Calculations on Ga on Zr's site next to interstitial F in monoclinic ZrO2 (P21/c) (charge -1, spin 1/2, about C1 symmetry, nucleus: Zr with 7 O at 2.09 to 2.29 Å and 1 F at 2.15 Å, 2.22 Å from the atom with the most spin) with hybrid DFT (HSE06) (remark: this charge is never the stable one; the isotropic part is numerically unsure by about 3 MHz; the isotropic part lacks core polarization) yield an isotropic ⁹¹Zr HFCC of 12.7 MHz.